Calculations on silver(I) fluorosulfate (AgSO3F) (P21, #4) with DFT-r2SCAN yield a bulk elastic modulus of 32 GPa.
Calculations on RhPtSbO6 (P-31c, #163) with DFT-r2SCAN yield a bulk elastic modulus of 210 GPa.
Calculations on Ti5Mn3Sr7BaO24 (Cm, #8) with r²SCAN+U yield a bulk elastic modulus of 183 GPa.
With DFT-r2SCAN, we obtain for Sn12Ga4Ba (Im-3, #204) a bulk elastic modulus of 49 GPa.